| Formula | Space group | Case | Theory | Remark | Result |
|---|---|---|---|---|---|
| alpha-Al2O3 | R-3c | Hf on Al's site next to Hf on Al's site, in its lowest form at each charge | DD-r²SCAN | not checked against measurements | ΔV_rel (q = -1, E_F = E_V) 25.4 Å3; defect relaxation volume in charge state -1 at E_F = E_CBM 17.3 Å3 |
| wurtzite gallium nitride | - | pair made of a F interstitial and a Zn substitutional on Ga, global-minimum configuration found for each charge state | HSE | not checked against measurements | ΔV_rel (q = -1, E_F = E_V) 11.8 Å3; defect relaxation volume in charge state -1 at E_F = E_CBM 5.7 Å3; strain derivative of the defect formation energy, dE_f/dε, for biaxial tension in the (001) plane, q = -1, E_F at the VBM -144 meV/%; lowest slope of formation energy vs. tensile strain among defect orientations, uniaxial stress along [100], charge -1, Fermi level at the valence band maximum -54 meV/%; strain coefficient of the formation energy (tension positive) for uniaxial loading along [100] with free lateral relaxation, most positive over orientations, charge -1, Fermi level at E_V -46 meV/% |